Computed values

## Y3RuZn2 (#65)
r2SCAN meta-GGA results
interband contribution to ε_2 at 0.5 eV: 84
interband contribution to ε_2 at 0.75 eV: 46
interband contribution to ε_2 at 1 eV: 23
interband contribution to ε_2 at 1.25 eV: 17
interband contribution to ε_2 at 1.5 eV: 16
interband contribution to ε_2 at 2 eV: 13

## Sc3Zn4Ga2 (#12)
r2SCAN meta-GGA results
4p-projected electron count per Ga site in the occupied bands: 3.2
occupied Ga 4p band center relative to the Fermi level: -2.63 eV

## Li4InOsO6 (#5)
HSE06 hybrid DFT results
calculated electronic band gap: 2.76 eV

## ZrMnSi (P-62m)
r2SCAN meta-GGA results
wavelength of the dip in reflectivity: 440 nm
R at the reflectance dip: 43 %

## ordered Hf0.5Zr0.5CuSi2 (#99)
r2SCAN meta-GGA results
σ_abs/V for a small spherical nanoparticle in water at λ = 400–700 nm: 13 μm²/μm³
σ_abs/V for a small spherical nanoparticle in water at λ = 700–1350 nm: 4.8 μm²/μm³

## CaRh2In (#123)
r2SCAN meta-GGA results
volume: 17.5 Å^3/atom

## AgAl6 (#2)
r2SCAN meta-GGA results
density of electronic states at ε_F: 0.36 per eV per atom

## Na2LiNp3Se6 (#12), Np-237 Mossbauer data
r²SCAN+rVV10 results
mean IS (vs. NpAl2): 23 mm/s